Computed values

Formula & Space group & Functional & Result \\
\hline
C$_{18}$H$_{26}$CuN$_{4}$O$_{4}$ & P-1, #2 & r2SCAN+rVV10 & elastic constant (C11) 28.1 GPa; elastic constant (C12) 15.7 GPa; elastic constant (C13) 8.2 GPa; elastic constant (C22) 24.8 GPa; elastic constant (C23) 6.3 GPa; elastic constant (C33) 19.3 GPa \\
LaOI & P4/nmm, #129 & r2SCAN+rVV10 & elastic constant (C11) 110 GPa; elastic constant (C12) 27.2 GPa; elastic constant (C13) 17.4 GPa; elastic constant (C33) 24.9 GPa; elastic constant (C44) 15.9 GPa; elastic constant (C66) 44.3 GPa \\
AuGeSi & Amm2, #38 & DFT (r2SCAN) & elastic constant (C44) 13.7 GPa; elastic constant (C55) 90.6 GPa; elastic constant (C66) 14.3 GPa \\
CdUO$_{4}$ & Cmmm, #65 & DFT (r2SCAN) & elastic constant (C44) 28.6 GPa; elastic constant (C55) 62.6 GPa; elastic constant (C66) 14.0 GPa \\
CdP$_{2}$ & P2$_{1}$/c, #14 & DFT (r2SCAN) & elastic constant (C44) 18.2 GPa; elastic constant (C55) 33.0 GPa; elastic constant (C66) 38.7 GPa; elastic constant (C15) -2.6 GPa; elastic constant (C25) 5.4 GPa; elastic constant (C35) 1.8 GPa \\
C7H5NdO7S & P-1 & r2SCAN+rVV10 & elastic constant (C44) 15.5 GPa; elastic constant (C55) 26.0 GPa; elastic constant (C66) 15.7 GPa; elastic constant (C14) 6.9 GPa; elastic constant (C15) 5.8 GPa; elastic constant (C16) 2.7 GPa \\
Sr$_{3}$AgSn$_{3}$ & C2/m, #12 & DFT (r2SCAN) & elastic constant (C11) 72.5 GPa; elastic constant (C12) 21.1 GPa; elastic constant (C13) 19.4 GPa; elastic constant (C22) 80.8 GPa; elastic constant (C23) 23.0 GPa; elastic constant (C33) 75.8 GPa \\
ordered Mg$_{0.5}$Hg$_{0.5}$Te & I-42d, #122 & r2SCAN+rVV10 & elastic constant (C11) 50.0 GPa; elastic constant (C12) 35.3 GPa; elastic constant (C13) 35.6 GPa; elastic constant (C33) 51.8 GPa; elastic constant (C44) 18.8 GPa; elastic constant (C66) 18.5 GPa \\
ZnV2S4 & Ima2 & DFT (r2SCAN) & elastic constant (C44) 55.2 GPa; elastic constant (C55) 40.5 GPa; elastic constant (C66) 53.2 GPa \\
Ti$_{4}$C$_{3}$As & P6$_{3}$/mmc, #194 & DFT (r2SCAN) & elastic constant (C11) 337 GPa; elastic constant (C12) 159 GPa; elastic constant (C13) 149 GPa; elastic constant (C33) 344 GPa; elastic constant (C44) 170 GPa \\
C7H4AgNO2S2 & P21/c & r2SCAN+rVV10 & elastic constant (C44) 7.4 GPa; elastic constant (C55) 6.6 GPa; elastic constant (C66) 8.3 GPa; elastic constant (C15) 2.2 GPa; elastic constant (C25) 1.4 GPa; elastic constant (C35) -1.6 GPa \\
ordered Ge$_{0.4375}$Si$_{0.5625}$ & P1, #1 & DFT (r2SCAN) & elastic constant (C44) 76.6 GPa; elastic constant (C55) 76.6 GPa; elastic constant (C66) 48.5 GPa; elastic constant (C14) 0.0 GPa; elastic constant (C15) 0.0 GPa; elastic constant (C16) 0.0 GPa \\